First-principles data

| crystal | space group | system | functional | remark | result |
|---|---|---|---|---|---|
| monoclinic hafnia | P21/c, No. 14 | Au_i defect, spin state with total moment 1 μB for defect charge +2 and 0 μB for defect charge +1 | DD-r²SCAN | one charge is never the lowest (negative U); the host also self-traps holes; such values missed their lab check | vertical emission energy for radiative capture of a hole by the defect in charge state +1 0.74 eV; vertical photoionisation energy for hole release from charge state +2 4.37 eV |
| zinc-blende SiGe | F-43m | interstitial vanadium (V, which isn't a vacancy), an ordered alloy, net spin 3 μB at charge +2 and 4 μB at charge +1 | DD-r²SCAN | such values missed their lab check | vertical emission energy for radiative electron capture at charge state +2 0.68 eV; vertical photoionization energy for electron emission from charge state +1 0.70 eV; vertical emission energy for radiative capture of a hole by the defect in charge state +1 0.39 eV; vertical photoionisation energy for hole release from charge state +2 0.42 eV |
| gallium(III) nitride | - | H_i–Li_Ga center, spin state with total moment 2 μB for defect charge +1 and 1 μB for defect charge 0 | HISS | such values missed their lab check | vertical emission energy for radiative electron capture at charge state +1 2.75 eV; vertical photoionisation energy for hole release from charge state +1 1.31 eV |
| gallium(III) arsenide | - | V_As–Si_Ga center, μ_tot(q = +2) = 0 μB, μ_tot(q = +1) = 1 μB, q = +2 in a metastable atomic configuration | DD-r²SCAN | one charge is never the lowest (negative U); the pair isn't bound at some charges; such values missed their lab check | vertical emission energy for radiative electron capture at charge state +2 0.36 eV; vertical photoionisation energy for hole release from charge state +2 0.98 eV |